Simulation summary

[DFT-r2SCAN] bixbyite Y2O3, (Al_Y + Hf_Y) complex, charge +1, on the Y site with 6 O at 2.25 to 2.33 Å and the Y site with 6 O at 2.28 Å, atom: O with 1 Hf at 2.05 Å and 2 Y at 2.21 to 2.26 Å, 2.0 Å from the defect: QTAIM atomic charge of O in the ground state = -1.40 e, change in O Bader charge relative to the perfect crystal = 0.07 e
[r2SCAN on r2SCAN+rVV10 geometries] bare GaAs(110), O atom (bonded to H and O, and to Ga of the surface) of intact adsorbed H2O2, coverage 0.74 per nm² (remark: at best metastable, as a reacted form is lower; less sure, as electrons probably drifted into a level that the hole pulls down): atoms-in-molecules (AIM) charge on O with the core vacancy present and its charge counted = -0.54 e, ΔN_Bader of the adsorbate (core-hole state minus ground state, overestimates charge transfer) = 0.56
[r2SCAN on r2SCAN+rVV10 geometries] amorphous InGaZnO4 with 6.9 OH per nm², O atom (in C8H20N2OTa; bonded to H and Ta, and to Ga of the surface) of the adsorbed product of the step O-Ta(NtBu)(NEt2)2* + H2O → O-Ta(NtBu)(NEt2)(OH)* + HNEt2 (earlier: Ta(NtBu)(NEt2)3 binds at O-H and loses NEt2 as HNEt2), coverage 0.86 per nm² (remark: one small patch, and a learned potential made the glass; the surface is metastable, as it has a lower form; the product may have lower forms): atoms-in-molecules (AIM) charge on O in the ground state = -1.27 e, atoms-in-molecules (AIM) charge on O with the core vacancy present and its charge counted = -0.83 e, ΔN_Bader of the adsorbate (core-hole state minus ground state, overestimates charge transfer) = 0.22
[DFT-r2SCAN] monoclinic HfO2 (P21/c), Si on Hf's site next to Sr on Hf's site, charge -2: q_Bader(O) averaged over 2 atoms 1.4 Å from the defect center = -1.50 e, QTAIM charge of a single O atom 2.4 Å away from the defect centre = -1.49 e, QTAIM charge of a single O atom 2.7 Å away from the defect centre = -1.34 e, QTAIM charge of a single O atom 2.8 Å away from the defect centre = -1.29 e, QTAIM charge of a single O atom 3.0 Å away from the defect centre = -1.52 e, q_Bader(O) averaged over 2 atoms 3.1 Å from the defect center = -1.33 e
[DFT-r2SCAN] periclase (MgO), point defect Cu_Mg, defect charge of -1: q_Bader(O) averaged over 6 atoms 2.2 Å from the defect center = -1.63 e, q_Bader(Mg) averaged over 9 atoms 2.9 Å from the defect center = 1.67 e, q_Bader(Mg) averaged over 2 atoms 4.2 Å from the defect center = 1.67 e
[r2SCAN on r2SCAN+rVV10 geometries] bare, unpassivated (-111) surface of the monoclinic polymorph of ZrO2, O atom (in C12H10Co2O6; bonded to C, and to Zr of the surface; O-C 1.24 Å, O-surface Zr 2.22 Å) of reacted dicobalt hexacarbonyl tert-butylacetylene (rearranged), θ = 0.75 nm⁻² (remark: other products may be lower): atoms-in-molecules (AIM) charge on O in the ground state = -1.24 e, atoms-in-molecules (AIM) charge on O with the core vacancy present and its charge counted = -0.77 e, ΔN_Bader of the adsorbate (core-hole state minus ground state, overestimates charge transfer) = 0.17
[r2SCAN on r2SCAN+rVV10 geometries] bare TiO2 anatase (101) surface, surface O atom (bonded to 2 Ti, and to In of the adsorbate; level with the adsorbate-free surface's top heavy atom) beside intact adsorbed InMe3, θ = 0.86 nm⁻²: atoms-in-molecules (AIM) charge on O in the ground state = -1.13 e, atoms-in-molecules (AIM) charge on O with the core vacancy present and its charge counted = -0.73 e
[DFT-r2SCAN] α-quartz GeO2, (Al_Ge + Y_Ge) complex, charge 0, atom: O with 1 O at 1.50 Å, 1 Al at 1.87 Å and 1 Y at 2.26 Å, bonded to the defect's own O: QTAIM atomic charge of O in the ground state = -0.81 e, change in O Bader charge relative to the perfect crystal = 0.45 e
[r2SCAN on r2SCAN+rVV10 geometries] α-cristobalite SiO2(101) slab with single (Q3) silanols at a coverage of 4.9 nm⁻², surface O atom (bonded to Si, and to Sb of the adsorbate; 0.4 Å below the adsorbate-free surface's top heavy atom) beside the adsorbed product of the step O-H* + SbI3 → O-SbI2* + HI, θ = 0.61 nm⁻² (remark: the product may have lower forms): atoms-in-molecules (AIM) charge on O in the ground state = -1.47 e
[DFT-r2SCAN] β-Ga2O3 (C2/m), (Li_Ga + N_O) complex, charge +3, O position with CN 3 and d(O–Ga) = 1.84–1.94 Å, plus Ga position with CN 4 and d(Ga–O) = 1.84–1.87 Å: QTAIM charge of a single O atom 1.4 Å away from the defect centre = -0.67 e, QTAIM charge of a single O atom 1.8 Å away from the defect centre = -0.62 e, QTAIM charge of a single O atom 2.2 Å away from the defect centre = -1.32 e, QTAIM charge of a single O atom 2.7 Å away from the defect centre = -1.31 e, QTAIM charge of a single Ga atom 2.7 Å away from the defect centre = 1.88 e, QTAIM charge of a single O atom 2.9 Å away from the defect centre = -1.30 e
[DFT-r2SCAN] wurtzite ZnO (P63mc), Al on Zn's site next to Cu on Zn's site, charge 0, atom: O with 1 Al at 1.80 Å and 3 Zn at 2.02 to 2.03 Å, 1.8 Å from the defect: QTAIM atomic charge of O in the ground state = -1.43 e, change in O Bader charge relative to the perfect crystal = -0.16 e
[DFT-r2SCAN] α-Al2O3, (C_O + Ca_Al) complex, defect charge of +1: Bader charge of one O atom 2.7 Å from the defect center (lower value of the 2 types at that distance) = -1.68 e, partial charge q from Bader analysis of one O atom 2.7 Å away from the defect center, the higher in signed value of 2 types there = -1.62 e, QTAIM charge of a single O atom 2.8 Å away from the defect centre = -1.64 e, q_Bader(O) averaged over 2 atoms 2.9 Å from the defect center = -1.68 e, QTAIM charge of a single O atom 3.0 Å away from the defect centre = -1.69 e, QTAIM charge of a single O atom 3.2 Å away from the defect centre = -1.62 e
[r2SCAN (VASP)] Au (Fm-3m), oxygen interstitial at an intrinsic-type stacking fault with (111) fault plane: Bader charge of O at the lowest-energy site in the fault = -0.9 e, distance from O to its nearest Au neighbour at the most energetically favourable site in the fault = 2.141 Å, Bader charge of O far from the fault = -0.9 e, shortest O–Au bond length far from the fault = 2.141 Å, relaxation volume far from the fault = 14.8 Å3
[r2SCAN on r2SCAN+rVV10 geometries] 0.25 ML O(fcc)/Ir(111)-(2×2), O atom (bonded to C; one of 2 alike) of intact adsorbed CoCp(CO)2, θ = 0.98 nm⁻² (remark: at best metastable, as a reacted form is lower; a bond of the surface opens): atoms-in-molecules (AIM) charge on O in the ground state = -1.14 e, atoms-in-molecules (AIM) charge on O with the core vacancy present and its charge counted = -0.73 e, ΔN_Bader of the adsorbate (core-hole state minus ground state, overestimates charge transfer) = 0.86, range of initial-state O 1s core-level shifts among like atoms (max − min) = 0.10 eV
[r2SCAN on r2SCAN+rVV10 geometries] clean W(110) surface, O atom (in C4H10AlO; bonded to C and Al, and to W of the surface) of the adsorbed product of the step AlMe2(OiPr) → AlMe(OiPr)* + Me*, θ = 0.88 nm⁻² (remark: the product may have lower forms): atoms-in-molecules (AIM) charge on O in the ground state = -1.36 e, atoms-in-molecules (AIM) charge on O with the core vacancy present and its charge counted = -0.84 e, ΔN_Bader of the adsorbate (core-hole state minus ground state, overestimates charge transfer) = 0.68
[DFT-r2SCAN] ordered Hf0.5Zr0.5O2 (Pc), (Al_Zr + La_Zr) complex, polar orthorhombic phase, Hf and Zr in alternate (001) planes, charge -2, atom: O with 1 Al at 1.85 Å, 1 Hf at 2.03 Å and 1 La at 2.30 Å, 1.8 Å from the defect: QTAIM atomic charge of O in the ground state = -1.43 e, change in O Bader charge relative to the perfect crystal = -0.11 e